{"formula": "NaBaPdAlS4", "sg": "I-4", "xc": "HSE", "cell volume per atom [A^3/atom]": 22.6}
{"formula": "Na11La3H8O6", "sg": "Cmmm", "xc": "HSE", "cell volume per atom [A^3/atom]": 14.8}
{"formula": "Zn3GaN3", "sg": "R3m", "xc": "r²SCAN", "cell volume per atom [A^3/atom]": 11.6}
{"formula": "PbSnSb2Te2", "sg": "P3m1", "xc": "r²SCAN+rVV10", "cell volume per atom [A^3/atom]": 32.7}
{"formula": "CsAuSn14Te14", "sg": "I4/m", "xc": "r²SCAN+rVV10", "cell volume per atom [A^3/atom]": 31.8}
{"formula": "In2O(NH)(OH)Cl", "sg": "P21", "xc": "HSE06+D3", "cell volume per atom [A^3/atom]": 12.5}
{"formula": "Pd6Ge2Bi", "sg": "P-62m", "xc": "r²SCAN+rVV10", "cell volume per atom [A^3/atom]": 16.1}
{"formula": "Cu2Mg13O16", "sg": "C2/m", "xc": "r²SCAN+U+rVV10", "cell volume per atom [A^3/atom]": 9.6}